{"compound": "trigonal Fr2LiGaF6", "space_group": "P-3m1", "method": "r²SCAN", "field gradient Vzz (Ga) [×10²¹ V/m²]": -1.93, "field gradient's asymmetry (Ga)": 0.00, "quadrupole coupling size (Ga) [MHz]": 7.96, "highest NQR line (Ga) [MHz]": 3.98, "field gradient Vzz (F) [×10²¹ V/m²]": 7.94, "field gradient's asymmetry (F)": 0.25}
{"compound": "NiRh4ZnIn2", "space_group": "P4/mmm", "method": "r²SCAN", "field gradient Vzz (Zn) [×10²¹ V/m²]": -0.08, "field gradient's asymmetry (Zn)": 0.00, "quadrupole coupling size (Zn) [MHz]": 0.224, "highest NQR line (Zn) [MHz]": 0.067}
{"compound": "SrB2O4", "space_group": "Cccm", "method": "r²SCAN", "field gradient Vzz (Sr) [×10²¹ V/m²]": 12.4, "field gradient's asymmetry (Sr)": 0.02, "quadrupole coupling size (Sr) [MHz]": 91.1, "highest NQR line (Sr) [MHz]": 15.2, "field gradient Vzz (B) [×10²¹ V/m²]": -0.22, "field gradient's asymmetry (B)": 0.48}
{"compound": "tetragonal Sc4Cd3Al", "space_group": "P4/mmm", "method": "r²SCAN", "field gradient Vzz (Al) [×10²¹ V/m²]": -0.58, "field gradient's asymmetry (Al)": 0.00, "quadrupole coupling size (Al) [MHz]": 2.04, "highest NQR line (Al) [MHz]": 0.613}
{"compound": "Ta3Mo2Fe", "space_group": "P4/mmm", "method": "r²SCAN", "field gradient Vzz (Mo) [×10²¹ V/m²]": 2.23, "field gradient's asymmetry (Mo)": 0.00, "quadrupole coupling size (Mo) [MHz]": 1.19, "highest NQR line (Mo) [MHz]": 0.356, "field gradient Vzz (Fe) [×10²¹ V/m²]": -2.30, "field gradient's asymmetry (Fe)": 0.00}
{"compound": "C10H12O4S", "space_group": "P21", "method": "r2SCAN+rVV10", "field gradient Vzz (S) [×10²¹ V/m²]": -1.22, "field gradient's asymmetry (S)": 0.65, "quadrupole coupling size (S) [MHz]": 2.05, "highest NQR line (S) [MHz]": 1.09}
{"compound": "Rb2CaPaSe4", "space_group": "P2/m", "method": "r2SCAN+rVV10", "field gradient Vzz (Ca) [×10²¹ V/m²]": 0.94, "field gradient's asymmetry (Ca)": 0.05, "quadrupole coupling size (Ca) [MHz]": 0.927, "highest NQR line (Ca) [MHz]": 0.199}
{"compound": "monoclinic ZrTiNb", "space_group": "C2/m", "method": "r²SCAN", "field gradient Vzz (Zr) [×10²¹ V/m²]": 0.73, "field gradient's asymmetry (Zr)": 0.14, "quadrupole coupling size (Zr) [MHz]": 3.09, "highest NQR line (Zr) [MHz]": 0.923, "field gradient Vzz (Ti) [×10²¹ V/m²]": 2.14, "field gradient's asymmetry (Ti)": 0.07}
{"compound": "tetragonal LaAu2Sn2", "space_group": "P4/nmm", "method": "r²SCAN", "field gradient Vzz (La) [×10²¹ V/m²]": 3.77, "field gradient's asymmetry (La)": 0.00, "quadrupole coupling size (La) [MHz]": 18.8, "highest NQR line (La) [MHz]": 4.02}
{"compound": "C13H9N3O4Se", "space_group": "P-1", "method": "r2SCAN+rVV10", "field gradient Vzz (Se) [×10²¹ V/m²]": 44.6, "field gradient's asymmetry (Se)": 0.51}
{"compound": "hexagonal WMoTe2Se2", "space_group": "P-6m2", "method": "r2SCAN+rVV10", "field gradient Vzz (W) [×10²¹ V/m²]": -20.3, "field gradient's asymmetry (W)": 0.00, "field gradient Vzz (Mo) [×10²¹ V/m²]": -4.41, "field gradient's asymmetry (Mo)": 0.00, "quadrupole coupling size (Mo) [MHz]": 2.35, "highest NQR line (Mo) [MHz]": 0.704}
{"compound": "YV2Fe5Co5", "space_group": "Imm2", "method": "r²SCAN", "field gradient Vzz (Y) [×10²¹ V/m²]": 1.58, "field gradient's asymmetry (Y)": 0.24}